Crystal & Symmetry & System & Functional & Remark & Interaction energy of the pair (negative for attraction) [eV] \\
\hline
Al5SiAs2Sb4 & P1 & close pair & PET-MAD-S 1.6 (machine-learned potential) & - & 0.224 \\
W4SiSe7 & Cm, no. 8 & far pair & r²SCAN & doubtful: it includes the strain energy of another functional's geometry & 0.086 \\
Mg2Zr4In9Pb & Cm, no. 8 & close pair & PET-OMAD-S (machine-learned potential) & - & -0.013 \\
CaSb7Te6 & Pm, no. 6 & close pair & LDA & doubtful: it includes the strain energy of another functional's geometry & 0.206 \\
Zn15CdS10Te6 & P3m1, no. 156 & middle pair & LDA & doubtful: it includes the strain energy of another functional's geometry & -0.042 \\
Zr4IrPt7Ag4 & C2/m & close pair & r²SCAN & doubtful & -0.004 \\
Ca4Ir4SO13 & P1, no. 1 & close pair & MACE-MPA-0 (machine-learned potential) & - & 0.067 \\
Hf2Sn2Ge4SO15 & Cm & far pair & HSE06 & doubtful: it includes the strain energy of another functional's geometry & -0.617 \\
Sr9Al8SnSi18 & C2/m, no. 12 & close pair & HSE06 & doubtful: it includes the strain energy of another functional's geometry & 0.102 \\
AlPd11Sn4 & P4/mmm, no. 123 & middle pair & HSE06 & doubtful: it includes the strain energy of another functional's geometry & 1.195 \\
Rh8PbGe5Si2 & P1, no. 1 & close pair & r²SCAN & doubtful: the reference from which the result counts may be unsound & -0.102 \\
Mg2Pb4Se5I & P2/m, no. 10 & close pair & HSE06 & doubtful: it includes the strain energy of another functional's geometry & -0.413 \\
SbSe11Cl6 & P1, no. 1 & middle pair & r2SCAN+D3(BJ) & - & 0.022 \\
Mg4B15Ge & P1, no. 1 & far pair & CHGNet 0.3.0 (machine-learned potential) & doubtful: the cells may differ in a second way, such as a distortion that only some of them made, so their differences needn't come from the stated change & -1.223 \\
Gd6AsO8 & Cm, no. 8 & far pair & HSE12s & doubtful: it includes the strain energy of another functional's geometry & -5.529 \\
Al4GaB7P12 & Cm, no. 8 & close pair & SCAN+rVV10 & doubtful: it includes the strain energy of another functional's geometry & -0.444 \\
Cd3Zn6Se3AsTe5 & Cm & middle pair & PBEsol & doubtful: the k-mesh, or the interpolation on it, may be too coarse & 0.003 \\
Mg7AlPt4 & C2/m, no. 12 & close pair & HSE06 & doubtful: it includes the strain energy of another functional's geometry & -0.111 \\
Mg5PbGe6O18 & P1, no. 1 & close pair & PBEsol & doubtful: the reference from which the result counts may be unsound & -1.048 \\
Hg2Zn6SeS7 & Cm, no. 8 & close pair & Stillinger-Weber (force field) & - & 0.042 \\
Co3CuAu5In6 & Cm, no. 8 & far pair & HISS & doubtful: it includes the strain energy of another functional's geometry & -0.865 \\
Rb6In5GeAs6 & P1 & far pair & PBEsol & doubtful & 0.060 \\
MnMo5Ru2C4N4 & P3m1, no. 156 & close pair & SCAN+rVV10 & doubtful: it includes the strain energy of another functional's geometry & -0.590 \\
Ti11PbAu4 & I4_1/amd, no. 141 & far pair & PBEsol & doubtful & -0.162 \\
Zr7TaAu2C4As2 & Cm, no. 8 & far pair & r²SCAN & doubtful: the cell, or its vacuum, may be too small for this result & 0.008 \\
In4Al7GeP12 & P1, no. 1 & far pair & HSE06 & doubtful: the reference from which the result counts may be unsound & -0.309 \\
Ge2Si13As & P1, no. 1 & far pair & PBEsol & doubtful & 0.006 \\
Y3Ta6ON11 & Amm2, no. 38 & close pair & LDA & doubtful: it includes the strain energy of another functional's geometry & 0.030 \\
Mg3Ti5BiO15 & P1 & close pair & PBEsol & - & -0.733 \\
Mo3ScCo8 & P-1, no. 2 & middle pair & r2SCAN+rVV10 & doubtful: it includes the strain energy of another functional's geometry & -1.478 \\
Ni8CrIn7 & Cmmm, no. 65 & middle pair & PET-OMat-S (machine-learned potential) & - & -0.004 \\
Ru2Co2Cu4Al7Cd & Imm2, no. 44 & middle pair & r²SCAN & doubtful: the reference from which the result counts may be unsound & -0.922 \\